Computed values

r2SCAN gives Ag₃AsSe₄ in Pmn2₁, No. 31 an EPC constant λ at a p-type doping level of 0.05 holes/atom (r2SCAN) of 0.307, a r2SCAN logarithmically averaged phonon energy ħω_log at a doping of 0.05 holes per atom of 8.1 meV, an anisotropic T_c at a doping of 0.05 holes per atom (r2SCAN) of 0.0 K and a superconducting T_c at 0.05 holes/atom (r2SCAN) of 0.0 K.